Computed values

- trigonal Li$_{2}$F (No. 164): PBE density of states within about 0.4 eV of the Fermi level 0.133 states/eV per atom
- HfSnGeSiO8 (P-1): PBEsol mean electron effective mass 0.32 m_e
- hexagonal ordered Si$_{0.5}$Sn$_{0.5}$ (No. 187): PBEsol+D3(BJ) volume 26 Å³/atom
- Hf2SSe3 (Pm), sheet, 3 layers: rev-vdW-DF2 mean electron effective mass 0.34 m_e